Calculated properties

amorphous SiO2 with 4.1 OH/nm², Mo(CO)6 adsorbed on a full inhibitor layer of trimethoxy(phenyl)silane (bound by SiPh(OMe)3 + H* → SiC8H11O2* + CH4O; 2.1 per nm²), 1.45 nm² supercell; rev-vdW-DF2//r2SCAN+rVV10 (remark: not checked against measurements; one patch of a glass that a learned potential made; the slab has a lower form); adsorption energy of the intact molecule, negative when bound -0.53 eV
clean W(110), trimethylaluminium adsorbed on a full inhibitor layer of bis(dimethylamino)dimethylsilane (bound by SiMe2(NMe2)2 → SiC4H12N* + C2H6N*; 1.3 per nm²), less one molecule per cell,, 1.48 nm² supercell; optB88-vdW//r2SCAN+rVV10 (remark: not checked against measurements); adsorption energy of the intact molecule, negative when bound -1.88 eV